First-principles data

Task: estimate the r2SCAN+U result for CoCrMg<sub>14</sub>O<sub>16</sub> in Pmmm.
Answer: spin polarization of the current 59 %

Task: estimate the r2SCAN+U shifted to the HSE06 gap result for Ca<sub>2</sub>O<sub>8</sub>Ta<sub>2</sub>V in C2/c.
Answer: refractive index at 589 nm in a direction 22° from the a axis 2.12, refractive index for 589 nm light polarised parallel to the b-axis 2.17 and refractive index at 589 nm at 22° to the c axis 2.21

Q: What does r2SCAN give for AgIn<sub>6</sub>Sn<sub>3</sub> in P2<sub>1</sub>/m?
A: The mean Ag Bader volume is 22.0 Å^3, the mean In Bader volume is 25.4 Å^3 and the mean Sn Bader volume is 30.0 Å^3.

Task: estimate the r2SCAN result for Sc2Ir5InSi2 in P4/mbm.
Answer: bare Drude plasma energy 4.08 eV, minimum unscreened plasma energy over polarizations 1.71 eV, lowest volume plasmon energy E<sub>p</sub> 19.46 eV, fraction of incident sunlight absorbed by an opaque specimen 44 %, light transmittance τ<sub>v</sub> of a 10 nm layer 28 % and hyperbolic window width 0.00 eV

Q: What does r2SCAN give for trimanganese carbide in Pnma?
A: The Bader partial charge averaged over Mn sites is 0.51 e and the Bader partial charge averaged over C sites is -1.53 e.

Task: estimate the r2SCAN result for TiZn<sub>2</sub> in Fd-3m.
Answer: Re(ε) at 633 nm -4.6 and Im(ε) at 633 nm 20

Task: estimate the r2SCAN+U result for As<sub>2</sub>CaO<sub>8</sub>V in C2/m.
Answer: distance between the nearest arsenic and oxygen atoms 1.64 Å, distance between the nearest vanadium and oxygen atoms 1.84 Å and distance between the nearest calcium and oxygen atoms 2.35 Å

Q: What does r2SCAN give for GaRhScZn in F-43m?
A: The occupation n_4s per Ga atom is 1.2, the normalized first moment of the occupied Ga 4s projected density of states about E<sub>F</sub> is -6.93 eV, the occupation n_4p per Ga atom is 2.6 and the normalized first moment of the occupied Ga 4p projected density of states about E<sub>F</sub> is -2.92 eV.

Q: What does r2SCAN give for CuGeNi<sub>4</sub> in C2/m?
A: The bare Drude plasma energy is 4.99 eV, the minimum unscreened plasma energy over polarizations is 4.58 eV, the lowest volume plasmon energy E<sub>p</sub> is 18.11 eV, the localised surface plasmon Q factor (−ε<sub>1</sub>/ε<sub>2</sub>) for 633 nm light is 0.48, the fraction of incident sunlight absorbed by an opaque specimen is 35 % and the light transmittance τ<sub>v</sub> of a 10 nm layer is 30 %.

Task: estimate the r2SCAN result for AsEuNaS<sub>4</sub> in Ama2.
Answer: size of the Eu NMR quadrupolar coupling C<sub>Q</sub> 253 MHz, highest ν<sub>NQR</sub>(Eu) 75.4 MHz, main component V<sub>zz</sub> of the EFG tensor at As 1.99 ×10²¹ V/m², As-site field-gradient asymmetry parameter 0.02, size of the As NMR quadrupolar coupling C<sub>Q</sub> 14.9 MHz and highest ν<sub>NQR</sub>(As) 7.47 MHz

Task: estimate the r2SCAN+rVV10 result for C6H6N2O2 in P21/c.
Answer: distance between the nearest hydrogen and nitrogen atoms 1.02 Å, distance between the nearest carbon and hydrogen atoms 1.08 Å, distance between the nearest carbon and oxygen atoms 1.25 Å and distance between the nearest carbon and nitrogen atoms 1.32 Å

Q: What does r2SCAN give for BiSb<sub>2</sub>Sc<sub>4</sub>Se in P2/m?
A: The interband part of Im ε(ω) at a photon energy of 0.5 eV is 6.4, the interband part of Im ε(ω) at a photon energy of 0.75 eV is 7.9, the interband part of Im ε(ω) at a photon energy of 1 eV is 9.4, the interband part of Im ε(ω) at a photon energy of 1.25 eV is 10, the interband part of Im ε(ω) at a photon energy of 1.5 eV is 11 and the interband part of Im ε(ω) at a photon energy of 2 eV is 12.

Q: What does r2SCAN + spin-orbit coupling give for Al<sub>2</sub>BiTe<sub>4</sub> in P4/nnc?
A: The r2SCAN+SOC band gap is 1.08 eV.

Task: estimate the r2SCAN+rVV10 result for C<sub>20</sub>H<sub>16</sub>Br<sub>2</sub> in P-1.
Answer: bulk modulus B 12 GPa

Task: estimate the r2SCAN+rVV10 result for In<sub>2</sub>S<sub>6</sub>Zn<sub>3</sub> in P3m1.
Answer: occupied S 3p band center relative to the valence band maximum -3.69 eV

Q: What does r2SCAN give for CoCuNiSi in F-43m?
A: The net magnetic moment μ is 0.00 μB/atom.

Q: What does r2SCAN give for Ge<sub>2</sub>MnVY in I-4m2?
A: The yttrium site moment is -0.11 μB, the vanadium site moment is -1.96 μB and the manganese site moment is 3.40 μB.

Task: estimate the r2SCAN result for Cr2N in I41/amd.
Answer: chromium 3d density of states at the Fermi energy per eV per chromium atom 0.78 and nitrogen 2p density of states at the Fermi energy per eV per nitrogen atom 0.12

Task: estimate the r2SCAN shifted to the HSE06 gap result for lithium indium oxide in I4<sub>1</sub>/amd.
Answer: index of refraction at 589 nm for light polarized perpendicular to the c-axis 1.95 and refractive index n<sub>c</sub> at 589 nm 1.98

Q: What does r2SCAN give for Ta3VMn2 in P4/mmm?
A: The total DOS at the Fermi energy calculated with SOC is 0.51 per eV per atom and the spin-orbit-corrected cohesive energy E<sub>coh</sub> is 5.70 eV atom⁻¹.

Q: What does r2SCAN+rVV10 give for C6H4N4O3Zn in P21/c?
A: The main component V<sub>zz</sub> of the EFG tensor at Zn is 1.84 ×10²¹ V/m², the Zn-site field-gradient asymmetry parameter is 0.38, the size of the Zn NMR quadrupolar coupling C<sub>Q</sub> is 5.42 MHz and the highest ν<sub>NQR</sub>(Zn) is 1.58 MHz.

Q: What does r2SCAN+rVV10 give for AgCl<sub>4</sub>CsNa<sub>2</sub> in Cmcm?
A: The Bader partial charge averaged over Cs sites is 0.85 e, the Bader partial charge averaged over Na sites is 0.89 e, the Bader partial charge averaged over Ag sites is 0.51 e and the Bader partial charge averaged over Cl sites is -0.79 e.

Q: What does r2SCAN+U give for Li4AlCr3O8 in P-1?
A: The hole effective mass at 5° from the a axis is 3.4 m0 and the hole effective mass at 12° from the normal to the ac plane is 41 m0.

Q: What does r2SCAN+rVV10 give for NaEuCl4 in P2/c?
A: The volume magnetization μ<sub>0M</sub> is 0.43 T.